| Compound | Symmetry | Case | Method | Result | experiment |
|---|---|---|---|---|---|
| alpha-MnTe | P63/mmc | - | HSE | theoretical minimum direct band gap 2.14 eV | smallest direct gap = 1.3 eV (NiAs type, approximate) |
| BaSrGaTaO6 | F-43m | - | PBE0 | volume per atom 12.7 A^3/atom | - |
| BeGa2O4 | Pnma | - | r²SCAN | volume per atom 10.9 A^3/atom | - |
| TiCuAu3 | Cm | temperature: 300 | PET-OMat, anharmonic (SCPH), static frequency at 300 K, on a structure that the potential relaxed and DFT didn't | static frequency of the lowest Γ-point optical phonon at 300 K from SCPH with a machine-learned potential 79 cm⁻¹ | - |
| Ti2AlC | P4/nmm | - | r²SCAN | formation energy -0.63 eV per atom | - |
| ZnIn2GeP4 | I-42m | - | HSE | theoretical E_g 1.69 eV | - |
| Mg4Pt3Cd | Im-3m | - | r²SCAN+rVV10 | net magnetic moment μ 0.00 Bohr magnetons per atom | - |
| LiRu7N | Imm2 | ISPIN = 1 | r²SCAN | volume per atom 12.5 A^3/atom | - |
| KBaCu2Sb2 | P21/c | (110) surface | r²SCAN+rVV10 | E_surf 0.74 J m⁻² | - |
| BeGeN2 | P41212 | - | perturbation theory (r²SCAN) | ε_inf specified in the AMSET settings 4.8 | - |
| In11HfSn4O24 | C2 | - | r²SCAN+rVV10 | net magnetic moment μ 0.00 Bohr magnetons per atom | - |
| LaNbO4 (lanthanum orthoniobate) | P21 | - | r²SCAN | formation energy -3.39 eV per atom | - |